{"compound": "Ta4N3", "space_group": "#139", "system": "vanadium dopant on a Ta site, vacancy-ordered rock-salt structure, the lowest of the inequivalent sites", "method": "optB86b-vdW on r2SCAN geometries", "magnetic moment of V [μB]": 0}